Calculated properties

SnNi2Se2S [C2/m] / LDA (remark: doubtful: it includes the strain energy of another functional's geometry) / enthalpy of mixing ΔH_mix from the P-3m1 end members SnNi2Se3 and SnNi2S3 6.482 meV atom⁻¹
SnNi2SeS2 [C2/m] / LDA (remark: doubtful: it includes the strain energy of another functional's geometry) / enthalpy of mixing ΔH_mix from the P-3m1 end members SnNi2Se3 and SnNi2S3 1.580 meV atom⁻¹